Relaxed structures from a DFT study of the reaction Al(CH3)2Cl* → Al(CH3)2* + Cl* on Al-terminated Al3Ta(110) precovered with 8.6 Cl per nm²

They can include metastable forms and reference structures, such as a clean host or a free molecule. Learned potentials proposed many of the starting structures, and made any amorphous part.

A slab (Al66Cl12Ta18), relaxed in rev-vdW-DF2 with the first 48 atoms held:
96
Lattice="10.8783 0 0 -2.7196 12.8247 0 0 0 25" pbc="T T F"
Al 1.36 2.138 6
Al 4.079 2.138 6
Al 6.799 2.138 6
Al 9.518 2.138 6
Al -1.36 6.412 6
Al 1.36 6.412 6
Al 4.079 6.412 6
Al 6.799 6.412 6
Al -1.36 10.687 6
Al 1.36 10.687 6
Al 4.079 10.687 6
Al 6.799 10.687 6
Al 0 0 7.36
Ta 2.72 0 7.36
Al 5.439 0 7.36
Ta 8.159 0 7.36
Ta 0 4.275 7.36
Al 2.72 4.275 7.36
Ta 5.439 4.275 7.36
Al 8.159 4.275 7.36
Al 0 8.55 7.36
Ta 2.72 8.55 7.36
Al 5.439 8.55 7.36
Ta 8.159 8.55 7.36
Al 1.36 2.138 8.72
Al 4.079 2.138 8.72
Al 6.799 2.138 8.72
Al 9.518 2.138 8.72
Al -1.36 6.412 8.72
Al 1.36 6.412 8.72
Al 4.079 6.412 8.72
Al 6.799 6.412 8.72
Al -1.36 10.687 8.72
Al 1.36 10.687 8.72
Al 4.079 10.687 8.72
Al 6.799 10.687 8.72
Ta 0 0 10.079
Al 2.72 0 10.079
Ta 5.439 0 10.079
Al 8.159 0 10.079
Al 0 4.275 10.079
Ta 2.72 4.275 10.079
Al 5.439 4.275 10.079
Ta 8.159 4.275 10.079
Ta 0 8.55 10.079
Al 2.72 8.55 10.079
Ta 5.439 8.55 10.079
Al 8.159 8.55 10.079
Al 4.063 2.144 11.424
Al 6.804 2.142 11.41
Al 1.365 6.405 11.367
Al 4.079 6.396 11.389
Al 6.807 6.422 11.397
Al 9.509 6.429 11.42
Al 6.807 10.677 11.424
Al 4.071 10.648 11.548
Al -1.371 10.686 11.465
Al 1.353 2.19 11.594
Al 9.528 2.185 11.566
Al 1.334 10.638 11.625
Ta 5.45 4.291 12.7
Ta 0.002 4.398 12.716
Ta 2.74 8.431 12.728
Ta 8.138 0.012 12.822
Ta 8.158 8.507 12.799
Al 0.003 0.026 12.91
Ta 2.712 0.057 12.939
Al 2.72 4.305 12.871
Al 8.172 4.305 12.921
Al 0.025 8.393 12.871
Al 5.44 8.475 12.862
Al 2.685 12.798 12.898
Al 1.402 6.372 14.018
Al 6.735 2.241 14.066
Al 4.055 2.29 14.091
Al 4.109 6.368 14.116
Al 6.787 6.368 14.12
Al -0.836 10.583 14.085
Al 6.567 10.686 14.057
Al -1.347 6.355 14.247
Cl 2.937 9.778 14.843
Al 9.167 1.239 14.919
Cl -0.073 3.019 14.91
Al 4.243 11.678 14.934
Al 1.601 1.238 15.191
Cl 8.24 9.636 15.257
Al 0.952 12.157 15.401
Cl 2.985 3.146 15.96
Cl 5.482 6.7 16.062
Cl 7.728 2.566 16.186
Cl 0.236 10.105 16.186
Cl -1.299 6.458 16.427
Cl 5.579 10.58 16.381
Cl 10.454 0.401 16.538
Cl 2.902 12.569 16.58
Cl 2.561 0.312 17.174
